Computed values

r²SCAN+rVV10//rev-vdW-DF2 predicts that the reaction (CH3)2NNH2* → CH3N(CH2)NH2* + H* on Mo(110) precovered with 2.3 (Cp) per nm² (1.75 nm² cell) (remark: the same calculation in rev-vdW-DF2 missed its lab check on clean surfaces' barriers; any barrier to entering the layer is left out) has a transition-state energy referenced to the vapor-phase reactant of -0.88 eV.

optB88-vdW//rev-vdW-DF2 predicts that the reaction RuCp2* → Ru(cyclo[CCHCHCHCH])(Cp)* + H* on Ru(0001) precovered with 7.5 CO per nm² (1.59 nm² surface supercell) (remark: the same calculation in rev-vdW-DF2 missed its lab check on clean surfaces' barriers; any barrier to entering the layer is left out) has a transition-state energy referenced to the vapor-phase reactant of -0.94 eV.

rev-vdW-DF2 gives the reaction HCHO* → CH₂* + O* on Rh(111) precovered with 1.3 hfac per nm² (1.57 nm² cell, hfac: hexafluoroacetylacetonate) (remark: this method missed its lab check on clean surfaces' barriers; any barrier to entering the layer is left out) a transition-state energy referenced to the vapor-phase reactant of -0.10 eV.

optB88-vdW//rev-vdW-DF2 gives the reaction IrCp(CO)2* → IrCp(CO)* + CO* on Ir(111) precovered with 5.6 NH per nm² (1.61 nm² surface supercell) (remark: the same calculation in rev-vdW-DF2 missed its lab check on clean surfaces' barriers; the layer has a lower arrangement that the search missed; counts from the reactant's rearranged layer; the top may be too high, as its layer is in a higher form than the reactant's; the search may have missed a lower arrangement of the layer) a transition-state energy referenced to the vapor-phase reactant of -1.82 eV.